First-principles data

Task: estimate the r2SCAN0 result for Bi2Ge3O9 (P63/m).
Answer: theoretical band gap 5.49 eV

Task: estimate the WC result for CuPb₄S₂Te₃ (I4mm).
Answer: theoretical band gap 0.00 eV